DFT results

According to r2SCAN+rVV10, Fm-3m TiN(100) on Fm-3m YP(100) has a work of separation of 0.922 J/m^2, a minimum interfacial distance of 2.85 Å and a work function of the film minus that of the substrate of -1.19 eV.